Calculated properties

Crystal, Symmetry, System, Method, Remark, Result
initially bare Si0.5Ge0.5(100)-p(2×2) with buckled dimers after adsorption of 1.6 O per nm², -, 1.23 nm² cell, r2SCAN+rVV10, "a rebuilt layer, which a real surface needn't reach; one random arrangement of the alloy", number of broken back bonds in the cell 2
"Al2O3 (amorphous, bare surface)", -, "C atom (bonded to 3 H and Al, and to Al of the surface) of intact adsorbed AlMe3, coverage 0.90 per nm²", PBEsol ΔSCF on r2SCAN+rVV10 geometries, "its lab check passed, but had no case like this; one small patch, and a learned potential made the glass; at best metastable, as a reacted form is lower", "core-level C 1s binding energy (from the vacuum level of the adsorbate-free surface, calibrated to one measured line) 289.96 eV"
Ag, Fm-3m, "He interstitial at the (111) ISF, relative to its lowest site in the bulk", r2SCAN (VASP), not checked against measurements, "site energy (0.0 Å from the fault's middle, beside 6 Ag) -0.044 eV; site energy (2.4 Å from the fault's middle, beside 6 Ag) -0.027 eV; site energy (2.9 Å from the fault's middle, beside 4 Ag) 0.115 eV; site energy (4.7 Å from the fault's middle, beside 6 Ag) -0.009 eV; site energy (11.4 Å from the fault's middle, beside 4 Ag) 0.129 eV"
Si, -, "nearest-neighbor Pt(Si)–F(i) pair, in its lowest form at each charge", HSE06 hybrid DFT, -, transition level above valence band (+1/0) 0.69 eV; pressure coefficient of the transition level's height above the valence band (+1/0) 26 meV/GPa; pressure coefficient of the transition level's depth below the conduction band (+1/0) -44 meV/GPa
Si on C's site near the interface of nitrided SiO2 on the polar faces of 4H-SiC, -, "3.8 Å into the 4H-SiC from interface 1, the Si face, (0001), of 4H-SiC against nitrided SiO2, at a site bonded to 4 Si", HISS, one site in one model; shallow levels aren't counted, stable charge with the Fermi level at the VBM of 4H-SiC 1 e; stable charge with the Fermi level at the CBM of 4H-SiC 0.00 e
reaction 1/2 [RhCl(CO)2]2(g) + 1/2 H2O2(g) → Rh(s) + 2 CO(g) + 1/2 O2(g) + HCl(g), -, -, ωB97M(2) with measured sublimation enthalpies, the same calculation in ωB97M-V missed its lab check, reaction enthalpy at 298 K 1.81 eV
bare Co(0001), -, "band of the antisymmetric Hf-Cl stretch of Cl bonded to Hf (one mode per cell) at the reacting site after the step HfCl4 → HfCl3* + Cl*, 0.8 nm² cell", rev-vdW-DF2, such values missed their lab check in r2SCAN+rVV10; the product may have lower forms, harmonic wavenumber 337 cm-1
hydroxylated monoclinic ZrO2(-111) surface (4.5 bridging OH/nm²), -, "surface O atom (bonded to 3 Zr, and to Zr of the adsorbate; 1.0 Å below the adsorbate-free surface's top heavy atom) beside the adsorbed product of the step O-Zr(C5H5)(NMe2)2* → O-ZrH(C5H5)(NMe2)* + MeN=CH2 (earlier: ZrCp(NMe2)3 binds at O-H and loses NMe2 as HNMe2), coverage 0.75 per nm²", r2SCAN+rVV10, the product may have lower forms, shortest bond length O-Zr 2.19 Å; longest bond length O-Zr 2.35 Å; bond length O-Zr (to the adsorbate) 2.14 Å
vacant O site near the interface of SiO2 on both polar faces of GaN, -, "1.1 Å into the amorphous SiO2 from interface 2, the N face, (000-1), of GaN against SiO2, total charge +1, reaction: Si-H-Si → Si-Si + H on a nearby anion", HISS + transition-state theory with a kT/h prefactor, one path at one site in one model; not checked against measurements, log10 of the zero-point-corrected forward rate per second (at 125 °C) -12.8; log10 of the zero-point-corrected forward rate per second (at 400 °C) -2.0; log10 of the zero-point-corrected reverse rate per second (at 125 °C) -14.8; log10 of the zero-point-corrected reverse rate per second (at 400 °C) -3.3
Al, Fm-3m, nearest-neighbor B(i)–V(Al) pair, RPBE, not checked against measurements, formation energy relative to that of B's most stable site 0.68 eV
gaseous Mn(O2CH)2, -, name: bis(formato)manganese, binary-encounter-Bethe (BEB) theory on G0W0 levels//ωB97X-D3(BJ), not checked against measurements, peak total electron-impact ionization cross section 13.3 Å²; electron energy at the peak of the ionization cross section 98 eV
Si (Fd-3m) substitutionally doped with 1.5×10²¹ cm⁻³ O (3.12 at.%), -, "periodic array of neutral dopants, at the undoped r2SCAN lattice, site symmetry mm2, no spin-orbit coupling", HSE06 on r2SCAN geometries, not checked against measurements; the host is distorted throughout the cell, shift on doping of the lowest level into which the valence band edge splits -0.313 eV; spectral weight of the lowest level into which the valence band edge splits 43 %; shift on doping of the second-lowest level into which the valence band edge splits 0.147 eV; spectral weight of the second-lowest level into which the valence band edge splits 28 %; shift on doping of the third-lowest level into which the valence band edge splits 1.304 eV; spectral weight of the third-lowest level into which the valence band edge splits 12 %
interstitial C defect in the near-interface region of an Al2O3/4H-SiC(0001) stack, -, "1.7 Å into the amorphous Al2O3 from interface 2, the C face, (000-1), of 4H-SiC against Al2O3, bonded to 1 Al + 2 O at charge 0, bonded to 2 Al + 1 O at charge -4", r2SCAN meta-GGA, one site in one model; the glass itself may hold the carrier; includes a wider rearrangement of the stack; involves a charge that breaks a bond of the interface's own; the defect moves or rebonds away from this site; not converged with the cell's size; the same calculation in HSE06 missed its lab check, transition level above valence band of 4H-SiC (-2/-4) 2.29 eV
elementary step cyclo[CCHCH(O)CHCH]* → cyclo[CCHCHCHCH]* + O* on the Pt(111) surface, -, -, RPBE//rev-vdW-DF2, not checked against measurements, reaction energy (each species adsorbed separately) 0.03 eV
wurtzite GaN, P63mc, "In on Ga's site next to Zn on Ga's site, net spin 1 μB at charge 0 and 0 μB at charge -1", r2SCAN meta-GGA, such values missed their lab check, emission width at 0 K (electron capture at charge 0) 0.29 eV
amorphous In-Ga-Zn oxide (In:Ga:Zn = 5:1:3), -, "In atom (bonded to 5 O and 1 H; to 6 O without the defect; 2.03 Å from the defect) at an O vacancy holding one H (charge -1; as H on metal; the missing O was bonded to 4 In; nearest metals In at 1.8 Å, In at 1.9 Å, In at 2.1 Å, In at 2.8 Å and Ga at 3.7 Å)", HSE06 on r2SCAN geometries, "such values missed their lab check, which had only other elements; a learned potential made the glass; it may ionize in a larger cell; metals trap two of the electrons, and in HSE06 such forms are almost never as stable as charge +1", quadrupole coupling C_Q of ¹¹⁵In -166 MHz
β-Si3N4(0001) substrate with 6.0 OH sites/nm² and 6.0 NH sites/nm², -, "ordered monolayer of the silanetriol C6H7F9O3Si (O-H* + R-Si(OH)3 → O-Si(OH)2R* + H2O, R = 1H,1H,2H,2H-perfluorohexyl), 2 molecules per nm², 1 per cell", r2SCAN+rVV10 on rev-vdW-DF2 geometries, "not checked against measurements; the silanes aren't cross-linked; the uncoated surface has a lower, rebuilt form", "reaction energy per molecule (from the uncoated surface and the gas, negative if favourable) -1.19 eV"
single interstitial K atom in a-W50Si20N30, -, "relaxed from the largest voids, mean over sites", r2SCAN meta-GGA, a learned potential made the glass, Bader charge of K (at the easiest hop's saddle) 0.61 e; Bader volume of K (at the easiest hop's saddle) 13.9 Å³; magnetic moment of K (at the easiest hop's saddle) 0 μB; distance from K to its nearest atom (at the easiest hop's saddle) 2.40 Å
Ta at the coherent interface of Rh(111) with Ru(0001), -, "one solute atom per 0.75 nm², matched at 1:1 surface cells, rotated by 0°, Ru strained by -0.6% and -0.6%", DFT (PBEsol), "the same calculation in r2SCAN missed its lab check; an idealized interface, with no sites tried inside the Ru; the conductor would break within itself first", Rice-Wang change in the work of separation per solute atom (negative if embrittling) (solute on the Rh fracture surface) -0.53 eV
cristobalite-like GeSe2, I-42d, point defect Ti(i), HSE06 hybrid DFT, a lower state may be missing; less sure for a partly filled d or f shell; the host's gap may be too narrow; this method missed its lab check, transition level above valence band (+2/0) 1.38 eV; transition level below conduction band (+2/0) 1.06 eV; transition level above valence band (0/-1) 1.80 eV; transition level below conduction band (0/-1) 0.64 eV; transition level above valence band (-1/-3) 2.08 eV; transition level below conduction band (-1/-3) 0.36 eV
beta-Ga2O3, -, "nearest-neighbor H(i)–O(i) pair, net spin 0 μB at charge +1 and 1 μB at charge 0", r2SCAN meta-GGA, a lower electronic state was found; one charge is never the lowest (negative U); one vibration describes it poorly; such values missed their lab check, "Huang Rhys factor (charge +1, from the geometry of charge 0) 61; effective phonon energy (charge +1, along the +1/0 configuration coordinate) 36 meV; effective phonon energy (charge 0, along the +1/0 configuration coordinate) 41 meV"
hydroxylated (-111) face of monoclinic-phase HfO2 bearing 2.3 terminal and 2.3 bridging OH groups per square nanometer, -, "reacted Hf(NEt2)4 (turned into C16H41HfN4 (with H from the slab, on O)), coverage 0.57 per nm²", r2SCAN on r2SCAN+rVV10 geometries, other products may be lower, shift of the vacuum level by the adsorbate (relative to the adsorbate-free surface) -0.39 eV
P in place of Ru at the Σ = 7 (321) symmetric tilt grain boundary (tilt axis [-111]) in CsCl-type RuAl, -, one solute atom per 1.00 nm², RPBE, not checked against measurements, segregation energy from a substitutional site in bulk RuAl (negative if bound) (most stable site) -1.22 eV
alpha-quartz SiO2, P3221, "nearest-neighbor Al(Si)–K(i) pair, in its lowest form at each charge", DD-r2SCAN, depends on the cell's size; not checked against measurements, pressure coefficient of the transition level's height above the valence band (+1/0) 12 meV/GPa; pressure coefficient of the transition level's depth below the conduction band (+1/0) 117 meV/GPa
ordered Hf0.5Zr0.5O2, Pc, "nearest-neighbor Al(Hf)–W(Hf) pair, polar orthorhombic phase, Hf and Zr in alternate (001) planes, charge 0, spin 1/2, about C1 symmetry, nucleus: W with 7 O at 1.89 to 2.29 Å, part of the defect and with the most spin", HSE06 hybrid DFT, "transition-metal guests' couplings missed their lab check; much of the isotropic part may be the PAW potential's error; the PAW potential made test molecules' isotropic parts too large; the orbital term is left out, and may be large; the isotropic part lacks core polarization; in a test radical the isotropic part was over 25% off the all-electron value", principal ¹⁸³W hyperfine value (smallest in size) -136 MHz; principal ¹⁸³W hyperfine value (middle in size) -151 MHz; principal ¹⁸³W hyperfine value (largest in size) -250 MHz
CH3C* → CH2C* + H* on the Al-terminated Ni2Al3(10-11) surface, -, -, harmonic transition-state theory on r2SCAN+rVV10//rev-vdW-DF2, the same calculation in rev-vdW-DF2 missed its lab check on barriers, "log10 of the forward rate constant in s⁻¹ (200 °C) -0.7; log10 of the forward rate constant in s⁻¹ (300 °C) 1.6; log10 of the forward rate constant in s⁻¹ (400 °C) 3.2; log10 of the backward rate constant in s⁻¹ (300 °C, per site at unit coverages) 4.0"
"tetragonal SrTiO3(001) with SrO termination, initially bare, after uptake of 2.5 HCl/nm²", -, 1.21 nm² cell, r2SCAN+rVV10, -, mean Bader charge before the modification (surface Sr bonded to 1 Cl of the added atoms) 1.61 e; mean Bader charge after the modification (surface Sr bonded to 1 Cl of the added atoms) 1.63 e; mean length of the intact back bonds to O before the modification (surface Sr bonded to 1 Cl of the added atoms) 2.676 Å; mean length of the intact back bonds to O after the modification (surface Sr bonded to 1 Cl of the added atoms) 2.747 Å
(-111) HfF4, -, "reaction HfCl* + 3 F* → Hf vacancy + HfF3Cl(g) at a top Hf atom (originally bonded to 6 F), 1.78 nm² cell", r2SCAN+rVV10, not checked against measurements, desorption energy of the etch product 2.92 eV
amorphous ternary oxide containing indium and zinc in a mole ratio of 1 to 5, -, O atom (of those within 4 Å) whose 1s level changes most at an O vacancy holding one H (charge -1; with two electrons trapped on metals), r2SCAN ΔSCF, "not checked against measurements; a learned potential made the glass; without the cell's charged background, about 0.2 eV higher per unit of positive charge; most sites may ionize in a larger cell; some sites include a lasting rearrangement of the glass; most sites are probably less stable than at charge +1", "core-level O 1s binding-energy shift (relative to its element's mean in the defect-free film, mean over 19 sites) -0.39 eV; core-level O 1s binding-energy shift (relative to its element's mean in the defect-free film, lowest of 19 sites) -0.79 eV; core-level O 1s binding-energy shift (relative to its element's mean in the defect-free film, highest of 19 sites) 0.20 eV; core-level O 1s binding-energy shift (relative to its element's mean in the defect-free film, mean over the 4 sites where it's bonded to 2 In and 2 Zn) -0.53 eV; core-level O 1s binding-energy shift (relative to its element's mean in the defect-free film, mean over the 7 sites where it's bonded to 1 In and 3 Zn) -0.33 eV; core-level O 1s binding-energy shift (relative to its element's mean in the defect-free film, mean over the 6 sites where it's bonded to 4 Zn) -0.29 eV"
heavily doped AlAs (F-43m) with 3.12% substitution of As by O ([O] = 6.8×10²⁰ cm⁻³), -, "periodic array of neutral dopants, at the undoped r2SCAN lattice, site symmetry 3m, no spin-orbit coupling", TASK on r2SCAN geometries, not checked against measurements, calculated mean energy of the majority-spin impurity band in the gap (above the valence band edge) 1.15 eV; calculated bottom of the majority-spin impurity band in the gap (above the valence band edge) 0.98 eV; calculated top of the majority-spin impurity band in the gap (above the valence band edge) 1.19 eV; filling of the majority-spin impurity band in the gap 100 %; share on O of the majority-spin impurity band in the gap 12 %; share on O's neighbors of the majority-spin impurity band in the gap 36 %
tetragonal (P42/nmc) HfO2 co-doped with 9.38 at.% La and 9.38 at.% V (cation basis), -, "stress-free, one quasi-random Hf26La3V3O64 cell", r2SCAN+rVV10, "the tetragonal cell is distorted, and is tetragonal only on average", volume per cation site 34.11 Å³
H in an interstitial position in amorphous In-Ga-Sn-Zn oxide (In:Ga:Sn:Zn = 2:1:1:2), -, mean over samples, HSE06 (relaxed in HSE06) + transition-state theory with r2SCAN prefactors, "a learned potential made the glass; the activation energy is too high, to judge by measurements on In-Ga-Zn oxides", "activation energy of the defect's diffusivity (charge +1, 100 to 400 °C) 1.30 eV"